Simulation summary

Crystal  Space group  Case  lab value  Functional  Remark  Electron affinity [eV]
chalcopyrite CuGaSe2(110) slab  -  7.8 Å film  CuGaSe2 (I-42d): electron affinity 4 eV  DFT (LDA)  -  4.20
Bi2Sb2S3Te3  -  two-dimensional structure  -  DFT-r2SCAN  doubtful  5.09
Mo2Se3Te  Cm  sheet, 1 layer  -  HSE06@PBE  doubtful  3.14
MgCdICl3  -  two-dimensional structure  -  HSE06@PBE  -  3.10
wurtzite AlP(11-20) slab  -  11.6 Å film  -  rSCAN  -  3.97
triclinic RuP4(001) slab  -  18.6 Å film  -  DFT-PBE  -  4.63
corundum-type In2O3(0001) slab  -  4.9 Å film  In2O3 (Ia-3): electron affinity 4.5 eV  PBE+D3(BJ)  -  4.53
β-Si3N4(0001) slab  -  4.4 Å film  Si3N4 (amorphous): electron affinity 2.1 eV  HSE06@PBE  -  4.08
cubic Sr2FeH6(111) slab  Fm-3m, cubic  17.2 Å film  -  TPSS  doubtful  0.86
InSbSe3  -  neutral vacancy on the Se sublattice (next to 3 Sb) in a sheet, 35-atom cell  -  DFT-HSE06  doubtful  5.00
monoclinic Cu3In2AlO6(100) slab  C2/m, monoclinic  14.1 Å film  -  DFT-PBEsol  -  5.55
tetragonal ordered AlAs0.4Sb0.6(100) slab  I-4m2, tetragonal  8.5 Å film  -  DFT-PBE  -  4.18
rhombohedral ordered AlAs0.5Sb0.5(11-20) slab  R3m, rhombohedral  4.2 Å film  -  PBE0@PBE  -  3.10
cubic C(110) slab  Fd-3m, cubic  13.8 Å film, hydrogen-capped  -  HSE06@PBE  -  0.81
rutile MgF2(100) slab  -  9.3 Å film  -  HSE06@PBE  -  2.62
LiMgN  -  (101) slab, about 12 Å thick, with Cu for the outermost Li  -  rev-vdW-DF2  -  2.55
rhombohedral MgSiN2(11-20) slab  R-3m, rhombohedral  7.1 Å film  -  DFT-PBEsol  -  2.84
trigonal InGaNSb(11-20) slab  P3m1, trigonal  7.7 Å film  -  DFT-PBE  -  4.25
CdHgSSe  P3m1  (11-20) surface, 8.5 Å film  -  DFT (LDA)  -  4.68
TiSe2  -  Zr on the Ti site in a sheet, 1 in 12  -  DFT-r2SCAN  -  5.42
rhombohedral BiSbSTe2  R3m, rhombohedral  two-dimensional structure, 3 layers  -  r2SCAN+D4  doubtful  3.97
rock-salt CaO(110) slab  Fm-3m, cubic  6.8 Å film  CaO (Fm-3m): electron affinity 0.8 eV (approximate)  DFT-r2SCAN  -  1.13
tetragonal zircon BiVO4(110) slab  -  10.5 Å film  -  DFT-HSE06  -  4.80
GeBi2S2Te2  -  Se on the S site (6-fold site) in a sheet, 1 in 8  -  revTPSS  doubtful  5.12
trigonal Al2GaNP2(11-20) slab  P3m1, trigonal  3.6 Å film  -  HSE03  -  3.59
2H-CdI2  -  two-dimensional structure, 4 layers  -  HSE06@PBE  -  3.64
Al2O3  -  (0001) slab, about 9 Å thick, with Sc for the outermost Al  -  DFT-PBEsol  -  1.05
zinc-blende InSb(110) slab  -  4.6 Å film  electron affinity 4.59 eV (single crystal, (110) face, photoelectric threshold minus gap)  r2SCAN+rVV10  -  3.70
Bi2SbGaTe6  Cm  sheet, 1 layer  -  rev-vdW-DF2  doubtful  5.00
γ-HAlO2  Cmc2_1, orthorhombic  two-dimensional structure, 2 layers  -  r2SCAN+rVV10  -  0.88
AuTlI4  P21/c  sheet, 2 layers  -  DFT (LDA)  -  5.75
rhombohedral KYS2(11-20) slab  R-3m, rhombohedral  4.0 Å film  -  DFT-PBE  -  2.30